Computed values

formula, symmetry, case, theory, surface formation energy [J m-2], observed
anatase titanium(IV) oxide, I4_1/amd, "(100) slab, film thickness 3.8 Å", Buckingham (force field), 1.58, "TiO2 (anatase, I41/amd): mean surface energy 0.74 J/m² (anhydrous surface)"